DFT results

Crystal  System  Theory  O–Al distance at the saddle point, longer of two bonds broken by the reaction [Å]  Lower bound on the imaginary frequency of the transition state [cm-1]
hydroxylated Al2O3(0001) facet (alpha phase, bridge-site OH at 15.3 per nm²)  etch step *Al + *OH + HF(g) + H2O(g) → *Al-F + H2O(g) + H2O(g) (HF turning OH into H2O, with H2O as the proton's relay), 1.37 nm² cell  r2SCAN+rVV10  2.20  175